Calculated properties

compound	system	functional	remark	result
amorphous InGaZnO4 with 6.9 OH per nm²	etch step *In + *OH + HI(g) → *In-I + H2O(g) (HI turning OH into H2O, with its I going to In), 1.16 nm² cell	r2SCAN+rVV10	not checked against measurements; a better way to the gas may need less; no saddle was found; one patch of a glass that a learned potential made; the barrier from the intact adsorbed state is unknown; the surface is metastable, as it has a lower form	overall barrier (largest rise from any state to a later one, desorption included) 0.55 eV
amorphous SiO₂ surface bearing 4.1 OH groups per nm²	reaction O-H* + Ru(EtCp)2 → O-Ru(EtCp)* + EtCpH (Ru(EtCp)2 = bis(ethylcyclopentadienyl)ruthenium) at a full inhibitor layer of acetic acid (bound by AcOH + OH* → C2H3O2* + H2O; 3.4 per nm²), surface cell area 1.45 nm²	r2SCAN+rVV10	one patch of a glass that a learned potential made; the slab has a lower form	reacting H-C distance at the transition state 1.38 Å; reacting Ru-O distance at the transition state 4.00 Å; reacting O-H distance at the transition state 1.28 Å; reacting Ru-C distance at the transition state (shortest of 5) 2.12 Å; reacting Ru-C distance at the transition state (longest of 5) 2.94 Å